r²SCAN run on cubic gallium monoarsenide (F4̄3m, #216), S substituting for As at the Ga core of a 90° Shockley partial, Burgers vector 1/6⟨112⟩, line along ⟨110⟩, glide plane (111), core structure: glide set, with the double-period reconstruction, one defect per 16.0 Å of line finished: distance from S to its nearest atom (at the core, charge +1) = 2.41 Å, Löwdin charge of S (at the core, charge +1) = -0.11 e, distance of its best site from the core's centre (charge +1) = 4.3 Å, excess Voronoi volume of its best site in the clean core (charge +1) = -2.8 %